r²SCAN gives Sn2Si7C (R3m, #160) ((0001) biaxial strain, ε = -1.5%) (remark: without LO-TO splitting) a maximum zone-center phonon frequency (no LO-TO splitting) of 724 1/cm.

MACE-MPA-0 (machine-learned potential) predicts that Cr2Fe (Cmcm) has an E_form of 0.13 eV atom⁻¹.

rVV10 gives InS (R-3m, #166) (+1.5% [11-20]/[0001] shear strain) a strain energy Es of 0.185 meV atom⁻¹ and a shear component of the stress tensor of 0.144 GPa.

PBEsol predicts that Rb4SSe (P4/mmm, #123) ((001) biaxial strain, ε = +0.5%) (remark: without LO-TO splitting) has a maximum zone-center phonon frequency (no LO-TO splitting) of 155 1/cm.

r²SCAN gives KRhF6 (R-3) (at 10 GPa) (remark: without LO-TO splitting) a maximum zone-center phonon frequency (no LO-TO splitting) of 667 1/cm.

PBEsol gives Li2YScSeS3 (Pm, #6) a calculated smallest valence-to-conduction band gap at the same k-point of 1.417 eV.

SOGGA gives PbRuTeO6 (P312, #149) ((0001) biaxial strain, ε = +1%) a highest spin moment of any atom of 1.389 Bohr magnetons, a strain energy Es of 2.148 meV atom⁻¹ and an average in-plane stress (tensile positive) of 2.603 GPa.

HSE03 gives LaPtAs (I4_1md, #109) ((110) biaxial strain, ε = +1.5%) a calculated bandgap of 0.00 eV.

MS0 gives WP2 (Immm, #71) (lattice fixed to that of TaP2) an electronic DOS in a window of about ±0.2 eV centered on the Fermi energy of 0.502 states/eV per atom.

r2SCAN+rVV10 predicts that SrPbHf2O6 (Imm2) has a volume of 13.7 Å3/atom.

PBEsol predicts that thortveitite-type Sc2Ge2O7 (C2/m, #12) ((100) in-plane biaxial strain of +3%, no out-of-plane cell relaxation) (remark: without LO-TO splitting) has a maximum zone-center phonon frequency (no LO-TO splitting) of 939 1/cm.

PBEsol gives BaSrPdAg (Amm2, #38) a softest optical mode frequency at q = 0 (negative if unstable) of 64.17 1/cm, an electron-phonon coupling constant λ of 0.192 and an electronic mean free path at room temperature of 12.34 nm.